DFT results

[MACE-MPA-0 (machine-learned potential)] TaRh5 [Cmmm]: min. optical phonon freq. at Γ (imag. as negative) = 103.7 cm⁻¹
[GAM] In4As3Bi [P-43m]: min. optical phonon freq. at Γ (imag. as negative) = 42.67 cm⁻¹
[HSE06] MoPtO4 [I4_1md]: min. optical phonon freq. at Γ (imag. as negative) = 169.6 cm⁻¹
[PBEsol] HfIrGe [P-6m2]: min. optical phonon freq. at Γ (imag. as negative) = 102.5 cm⁻¹
[r2SCAN] Zn2Sn2AsBiSb2 [C2]: min. optical phonon freq. at Γ (imag. as negative) = 44.90 cm⁻¹
[r2SCAN+D3(BJ)-ATM] Rb2KTeH [P4/mmm], +3% uniaxial strain along [100], other dimensions held: min. optical phonon freq. at Γ (imag. as negative) = 36.03 cm⁻¹, one-third of the trace of the high-frequency dielectric tensor = 3.572, long-wavelength index of refraction (isotropic average) = 1.890
[HSE06] HfAuCu4 [F-43m], P = 2 GPa: min. optical phonon freq. at Γ (imag. as negative) = 100.9 cm⁻¹
[PBEsol] Y4Ga2O [I4/mmm]: min. optical phonon freq. at Γ (imag. as negative) = 83.94 cm⁻¹
[PBEsol] Li2CaTiO4 [I-42m]: min. optical phonon freq. at Γ (imag. as negative) = 189.7 cm⁻¹, one-third of the trace of the high-frequency dielectric tensor = 3.820, long-wavelength index of refraction (isotropic average) = 1.954, Δn (n_e − n_o) = -0.011
[PBEsol] NaCaLuH6 [P-6], -1.5% biaxial strain parallel to (0001), zero out-of-plane strain: min. optical phonon freq. at Γ (imag. as negative) = 55.23 cm⁻¹, one-third of the trace of the high-frequency dielectric tensor = 4.821, long-wavelength index of refraction (isotropic average) = 2.196, Δn (n_e − n_o) = 0.024
[r2SCAN] BNbO4 [I-4]: min. optical phonon freq. at Γ (imag. as negative) = -31.48 cm⁻¹
[PET-MAD-S 1.6 (machine-learned potential)] MgTiCuZn [F-43m]: min. optical phonon freq. at Γ (imag. as negative) = 111.0 cm⁻¹
[PBEsol] K3HCl2 [P-3m1], +1.5% uniaxial strain along [11-20]: min. optical phonon freq. at Γ (imag. as negative) = 65.29 cm⁻¹, one-third of the trace of the high-frequency dielectric tensor = 2.507, long-wavelength index of refraction (isotropic average) = 1.583
[r2SCAN] YSeO3F [P2_1/m]: min. optical phonon freq. at Γ (imag. as negative) = 49.28 cm⁻¹
[PBEsol] BaC2 (barium carbide) [C2/c]: min. optical phonon freq. at Γ (imag. as negative) = 46.03 cm⁻¹
[PBEsol] MgHg7SSe7 [P3m1]: min. optical phonon freq. at Γ (imag. as negative) = 13.11 cm⁻¹